Simulation summary

r2SCAN+rVV10 run on Mo(CO)6(ads) on bare β-phase Ga2O3(010), molecularly adsorbed at 0.73 per nm² (remark: not checked against measurements; the surface is metastable, as it has a lower form) finished: adsorption energy E_ads (negative = exothermic) = -1.72 eV
RPBE//rev-vdW-DF2 run on SiH2Cl2* on Co/Si-terminated CoSi(100) (remark: the same calculation in rev-vdW-DF2 missed its lab check; some starts fell apart, so it may be short-lived) finished: E_ads (negative if bound) = -0.72 eV, ΔE_form with HCl, SiH4 and H2 gases as the energy reference = -2.14 eV
RPA+rSE@PBEsol//r2SCAN+rVV10 run on H2S adsorbed on diamond(100)-(2×1) with one H on each dimer atom, molecularly adsorbed at 0.99 per nm² (remark: not checked against measurements) finished: adsorption energy E_ads (negative = exothermic) = -0.15 eV
rev-vdW-DF2//r2SCAN+rVV10 run on AlMe2Cl adsorbed on bare bixbyite Y2O3(111), molecularly adsorbed at 0.52 per nm² (remark: not checked against measurements; partly dissociated, with a bond stretched by over 18%; counts from the monomer, though the vapour can be largely dimers) finished: adsorption energy E_ads (negative = exothermic) = -3.24 eV
rev-vdW-DF2 run on atomic I adsorbed on Rh(111) (remark: this method missed its lab check) finished: E_ads (negative if bound) = -3.40 eV, formation energy (reference species: HI(g), H2(g)) = -2.27 eV
RPBE//rev-vdW-DF2 run on AlH3(N(CH3)3) adsorbed on the Ir(111) surface (remark: the same calculation in rev-vdW-DF2 missed its lab check) finished: E_ads (negative if bound) = -3.33 eV, E_form using solid Al and CH4, NH3 and H2 gases as references = 0.04 eV
rev-vdW-DF2 run on F atom adsorbed on the Si-terminated NiSi2(111) surface (remark: this method missed its lab check) finished: E_ads (negative if bound) = -5.41 eV, formation energy (reference species: HF(g), H2(g)) = -1.52 eV
r2SCAN+rVV10 run on tBuNH2 adsorbed on bare Mo(110), molecularly adsorbed at 0.89 per nm² (remark: this method missed its lab check) finished: adsorption energy E_ads (negative = exothermic) = -1.49 eV
HSE06-D3//r2SCAN+rVV10 run on amorphous SiO2 bearing 4.1 Si-CH3 per nm², with adsorbed BF3, molecularly adsorbed at 0.69 per nm² (remark: not checked against measurements; one small patch, and a learned potential made the glass; at best metastable, as a reacted form is lower in r2SCAN+rVV10) finished: adsorption energy E_ads (negative = exothermic) = -0.31 eV
rev-vdW-DF2 run on CF3/W(110), clean surface, molecularly adsorbed at 0.88 per nm² (remark: the same calculation in r2SCAN+rVV10 missed its lab check; at best metastable, as a reacted form is lower in r2SCAN+rVV10) finished: adsorption energy E_ads (negative = exothermic) = -2.52 eV
RPBE-D3//r2SCAN+rVV10 run on MgCp2 adsorbed on hydroxylated anatase TiO2(001), with 4.7 terminal OH per nm², molecularly adsorbed at 0.78 per nm² (remark: not checked against measurements; partly dissociated, with a bond stretched by over 18%; the real surface's reconstruction is left out) finished: adsorption energy E_ads (negative = exothermic) = -0.73 eV
RPBE-D3//r2SCAN+rVV10 run on benzaldehyde adsorbed on amorphous HfO2 with 6.7 OH per nm², molecularly adsorbed at 0.84 per nm² (remark: not checked against measurements; one small patch, and a learned potential made the glass) finished: adsorption energy E_ads (negative = exothermic) = -1.16 eV
r2SCAN+rVV10//rev-vdW-DF2 run on Mo(PF3)6* on Si-terminated tetragonal MoSi2(112) precovered with 15.7 Si*/nm², slab cell with a surface area of 1.65 nm² (remark: the same calculation in rev-vdW-DF2 missed its lab check on clean surfaces; the surface itself rearranges; the layer rearranges into a lower form than its reference; the search may have missed a lower arrangement of the layer; the layer is metastable) finished: E_ads (negative if bound) = -1.14 eV, weakening of adsorption relative to the clean surface (positive if weaker) = -0.50 eV
ωB97M-V//r2SCAN+rVV10 run on hexafluorobutadiene adsorbed on Si(100)-(2×1), with one NH2 and one H on each dimer, and every NH2 on the same side of the row, molecularly adsorbed at 0.85 per nm² (remark: not checked against measurements; at best metastable, as a reacted form is lower in r2SCAN+rVV10) finished: adsorption energy E_ads (negative = exothermic) = -0.45 eV
r2SCAN+rVV10//rev-vdW-DF2 run on Al(CH3CH(CH2)CH3)2(EtCp) adsorbed on Al-terminated RuAl(100) (remark: the same calculation in rev-vdW-DF2 missed its lab check) finished: E_ads (negative if bound) = -1.87 eV, formation energy (reference species: Al(s), CH4(g), H2(g)) = 11.68 eV
r2SCAN+rVV10 run on atomic F adsorbed on GaN(0001), with three F for every four top Ga atoms, surface concentration 0.95E14 cm-2 (remark: not checked against measurements; a self-trapped state could be lower; the gap nearly closes, so it's sensitive to the cell and method; the slab has an unscreened polarization field; a bond of the surface opens) finished: adsorption energy E_ads (negative = exothermic) = -2.89 eV, adsorption energy referenced to half a gas-phase F2 molecule = -2.02 eV